DFT results

Calculations on Al on La's site next to a vacancy of O in hexagonal La2O3 (P-3m1) (charge +1, spin 1/2, on the O site with 6 La at a mean 2.73 Å, about Cs symmetry, nucleus: La with 7 O at 2.35 to 2.77 Å, 3.82 Å from the atom with the most spin, mean of 2 alike) with PBEsol on HSE06 geometries (remark: the isotropic part lacks core polarization) yield an isotropic ¹³⁹La hyperfine coupling a of 18.5 MHz and an axial ¹³⁹La hyperfine coupling b (A∥ = a + 2b) of 0.17 MHz.